Simulation summary

H-transfer step from adsorbed CH3C(CH3)O to the W(110) surface, CH3C(CH3)O* → CH3C(CH2)O* + H*; r2SCAN+rVV10//rev-vdW-DF2 (remark: not checked against measurements); ΔE_rxn (species adsorbed separately): -0.88 eV
Si0.5Ge0.5(100)(2×1) with two H per dimer (one on each atom), etch step (*GeH)(*Si)2SiH + H(g) → (*Si)2SiH2 + *GeH• (H• breaking the Si-Ge dimer bond, from the Si side), at a site with one Si that starts bonded to H at 1.49, Si at 2.35, Si at 2.36 and Ge at 2.46 Å, whose 2.46 Å bond breaks, 1.22 nm² cell; rev-vdW-DF2//r2SCAN+rVV10 (remark: not checked against measurements; one random arrangement of the alloy); E(product) − E(separated reactants): -1.56 eV
the reaction SiI2CH3* → CH3* + SiI2* on Si-terminated HfSi(210) (axes b < c < a); RPBE//rev-vdW-DF2 (remark: not checked against measurements); ΔE_rxn (species adsorbed separately): 0.86 eV
hydrogenated amorphous silicon carbide (SiC:H) with 42% H (modelled as Si40C44H60), reaction Si-C + HBr → Si-Br + H-C of one molecule with one Si-C bond, at one 1.92 Å bond picked as typical, with the attacked Si bonded to 4 C, and the leaving C to 2 H and 2 Si at angles of 103°, 109° and 120° to the bond; rev-vdW-DF2 on r2SCAN+rVV10 geometries (remark: the same calculation in r2SCAN+rVV10 missed its lab check on reaction energies; the glass is a bond-switching model); overall reaction energy from the free gas molecule and guest-free glass to the product (negative if downhill): 2.20 eV
the reaction Ir(C2H4)2(Cp)* → Ir(C2H4)2* + (Cp)* on Ir(211); optB88-vdW//rev-vdW-DF2 (remark: this method puts whole depositions too far uphill; an adsorbate's ring lies on the surface, and has nearly left its metal); ΔE_rxn (species adsorbed separately): -0.80 eV
*CH2CC → *CH2 + *C2 on the Al-terminated (10-11) facet of Ni2Al3; rev-vdW-DF2 (remark: not checked against measurements); ΔE_rxn (species adsorbed separately): 0.25 eV
a-MgAl2O4, reaction Mg-O + HF → Mg-F + H-O of one molecule with one Mg-O bond, for cleavage of one typical Mg–O bond of length 2.2 Å, Mg center bound to 5 O, departing O bound to 2 Al and 2 Mg, angles at O of 90°, 95° and 106° to the bond; rev-vdW-DF2 on r2SCAN+rVV10 geometries (remark: the same calculation in r2SCAN+rVV10 missed its lab check on reaction energies; a learned potential made the glass; other bonds change too; the search is unsure in glasses with a metal; the molecule falls apart with no barrier); overall reaction energy from the free gas molecule and guest-free glass to the product (negative if downhill): -0.56 eV
Si3H8(a) → SiH3SiHSiH3(a) + H(a) on Si-terminated TaSi2(10-12) predosed to a coverage of 7.9 Br atoms/nm², slab cell with a surface area of 1.53 nm²; r2SCAN+rVV10//rev-vdW-DF2 (remark: not checked against measurements; the surface itself rearranges; an adsorbed state may be short-lived; it may split as it lands; the layer has a lower arrangement that the search missed; may include a further rebuilding of the surface); ΔE_rxn (species adsorbed separately): 0.52 eV